DFT results

compound, space group, method, remark, ω_max(Γ) [cm-1]
orthorhombic La3GaO6, Cmc2_1, r²SCAN+rVV10, without LO-TO splitting, 644